At the LAK on r²SCAN geometries level, an O atom (bonded to 3 Ga; 2.42 Å from the defect) at an O vacancy (charge +2; the missing O was bonded to 3 Ga; nearest metals Ga at 1.6 Å, Ga at 2.1 Å, Ga at 2.2 Å, Ga at 3.1 Å and Ga at 3.3 Å) in amorphous form of Ga2O3 (remark: such values missed their lab check; a learned potential made the glass; includes a lasting rearrangement of the glass) shows a ¹⁷O quadrupole coupling constant (C_Q) of 5.26 MHz.